DFT results

When the etch step *Mg + *OH + HI(g) → *Mg-I + H2O(g) (HI turning OH into H2O) on hydroxylated MgO(111) with 13.1 bridging OH per nm² (0.91 nm² surface cell) is calculated with r2SCAN+rVV10, the Mg-I distance in the product between the atoms that were meant to bond is 3.43 Å.